Simulation summary

CaIn2GeO6 (R-3) by DFT (LDA) → calculated minimum direct energy gap 2.292 eV
BaSrTi$_2$Sn$_4$O$_{12}$ (I4mm), (001) plane strained biaxially by -2% by DFT-HSE06 → calculated minimum direct energy gap 3.249 eV
Cd6S2SeTe3 (Cm), +2% biaxial strain in the (001) plane, other dimensions held by HSEsol → calculated minimum direct energy gap 1.058 eV
Tl4HClBr2 (P2/m) by DD-RSH-CAM → calculated minimum direct energy gap 2.885 eV
Ga$_5$N$_2$P$_2$As (Imm2), -1% uniaxial strain parallel to [010] by evGW@r2SCAN → calculated minimum direct energy gap 1.495 eV
LaSO (Cmce), -2.4% biaxial strain in the (010) plane by PBE0@PBE → calculated minimum direct energy gap 4.046 eV
CrSi$_2$ (Fddd), [010]–[100] shear strain: +2.25% by DFT-r2SCAN (remark: doubtful: the gap is so narrow that the bands may be crossed or inverted) → calculated minimum direct energy gap 0.574 eV; vs measured: unstrained CrSi2 (P6222): smallest direct gap = 0.67 eV (optical absorption)
tetragonal Li2ZnGeSe4 (I-42m, No. 121), constrained to the Li2ZnGeS4 lattice by DFT-HSE06 → calculated minimum direct energy gap 2.762 eV, directional harmonic mean hole mass ⟨1/m$_h$*⟩⁻¹ 0.429 m₀; vs measured: unstrained Li2ZnGeSe4 (monoclinic, Pc): band gap = 1.86 eV
S (P3$_2$21) by PBEsol+D3(BJ) → calculated minimum direct energy gap 2.371 eV
Sc$_2$Si$_2$O$_7$ (P2$_1$/c) by DD-r2SCANH → calculated minimum direct energy gap 8.298 eV
Sn$_2$H$_2$Cl$_4$ (P2$_1$/c), P = 0.5 GPa by rev-vdW-DF2 → calculated minimum direct energy gap 3.158 eV
SrGa$_2$As$_2$ (P6$_3$/mmc) by DFT-HSE06 → calculated minimum direct energy gap 0.369 eV
In3GaSb4 (I-42m), +2% uniaxial strain along [110] by HSEsol (remark: doubtful: the gap is so narrow that the bands may be crossed or inverted) → calculated minimum direct energy gap 0.139 eV
C7H4BrNS (P21), at 3 GPa by r2SCAN+rVV10 → calculated minimum direct energy gap 2.451 eV
Mg$_2$TaN$_3$ (C2/c), -0.75% uniaxial strain parallel to [010] by DFT-r2SCAN → calculated minimum direct energy gap 2.707 eV
C$_6$H$_9$N$_3$S$_2$ (P2$_1$), (001) plane strained biaxially by -1.5% by DD-r2SCANH → calculated minimum direct energy gap 3.951 eV